Compound & Symmetry & Theory & Magnetic moment per atom [μB per atom] \\
\hline
K2GaV3O10 & Pna2_1 & r2SCAN+U & 0.0 \\